Computed values

gaseous Co(HCOO)(CO)2 | PBE0-D3(BJ)//ωB97X-D3(BJ) (remark: the singlet is spin-contaminated, so the true gap may be twice this) | energy of the singlet relative to the triplet 26.6 kJ/mol
gaseous ZnEtF, name: ethylfluorozinc | ωB97M-V//ωB97X-D3(BJ) | C 2p share of the orbital emptied by vertical ionization 61 % | Zn 4s share of the orbital emptied by vertical ionization 15 % | H 1s share of the orbital emptied by vertical ionization 13 % | F 2p share of the orbital emptied by vertical ionization 6 % | share of the orbital emptied by vertical ionization that lies outside the free atoms' occupied shells 4 % | root-mean-square radius of the orbital emptied by vertical ionization 1.7 Å